Bi2Ga4O9 [Pbam] by r2SCAN+rVV10 → elastic shear modulus 58 GPa, elastic modulus (E) 148 GPa
hafnium zirconium oxide HfZr$_7$O$_{16}$ [P1, no. 1] by r2SCAN → elastic shear modulus 108 GPa, elastic modulus (E) 277 GPa
iron rhodium germanide FeRh$_4$Ge$_2$ [I4/mmm, no. 139] by r2SCAN → elastic shear modulus 62 GPa, elastic modulus (E) 168 GPa
La2Th2C3 [R-3m] by r2SCAN → elastic shear modulus 18 GPa, elastic modulus (E) 48 GPa
chromium vanadium oxide Cr$_2$V$_4$O$_{13}$ [P2$_1$/c, no. 14] by r2SCAN+U → elastic shear modulus 33 GPa, elastic modulus (E) 81 GPa
CuCd2GaTe4 [I-42m] by r2SCAN → elastic shear modulus 19 GPa, elastic modulus (E) 50 GPa
Hf2Se3 [Cc] by r2SCAN+rVV10 → elastic shear modulus 49 GPa, elastic modulus (E) 122 GPa
platinum hafnium sulfide Pt$_{31}$HfS$_{32}$ [Imm2, no. 44] by r2SCAN → elastic shear modulus 31 GPa, elastic modulus (E) 87 GPa
Ca-Ga compound Ca$_2$Ga$_3$ [Immm, no. 71] by r2SCAN → elastic shear modulus 31 GPa, elastic modulus (E) 76 GPa
calcium indium oxide Ca$_3$InO [Pm$\bar{3}$m, no. 221] by r2SCAN → elastic shear modulus 30 GPa, elastic modulus (E) 76 GPa
vanadium rhodium germanide V$_{12}$RhGe$_3$ [Pmmm, no. 47] by r2SCAN → elastic shear modulus 91 GPa, elastic modulus (E) 238 GPa
double perovskite NaGdMgWO$_6$ by r2SCAN+U → elastic shear modulus 76 GPa, elastic modulus (E) 192 GPa
Cd2 Hg1 S1 Se2 [Imm2, no. 44] by r2SCAN+rVV10 → elastic shear modulus 14 GPa, elastic modulus (E) 39 GPa
Ag2 Ge1 S2 Se1 [Cmc2$_1$, no. 36] by r2SCAN+rVV10 → elastic shear modulus 12 GPa, elastic modulus (E) 33 GPa
delafossite YCuO2 [R-3m] by r2SCAN+rVV10 → elastic shear modulus 36 GPa, elastic modulus (E) 98 GPa
calcium bismuth oxide Ca$_3$Bi$_2$O [Pbam, no. 55] by r2SCAN → elastic shear modulus 20 GPa, elastic modulus (E) 51 GPa
Li5Fe3Ti2O10 [P1] by r2SCAN+U → elastic shear modulus 74 GPa, elastic modulus (E) 186 GPa
Co-Ni-Ga compound CoNiGa$_2$ [Fm$\bar{3}$m, no. 225] by r2SCAN → elastic shear modulus 77 GPa, elastic modulus (E) 202 GPa
sodium yttrium sulfate [C2/m, no. 12] by r2SCAN+rVV10 → elastic shear modulus 23 GPa, elastic modulus (E) 56 GPa
barium scandium oxide Ba$_4$Sc$_3$O$_{10}$ [I4/mmm, no. 139] by r2SCAN → elastic shear modulus 47 GPa, elastic modulus (E) 125 GPa
Mn-Fe-Ga compound Mn$_4$FeGa [Cmmm, no. 65] by r2SCAN → elastic shear modulus 68 GPa, elastic modulus (E) 169 GPa
Cs4KLiGa2F12 [R-3m] by r2SCAN+rVV10 → elastic shear modulus 18 GPa, elastic modulus (E) 48 GPa
Al2 O11 Te4 [P1, no. 1] by r2SCAN+D4 → elastic shear modulus 14 GPa, elastic modulus (E) 35 GPa
indium tin oxide In$_2$SnO$_5$ [Cmcm, no. 63] by r2SCAN → elastic shear modulus 54 GPa, elastic modulus (E) 147 GPa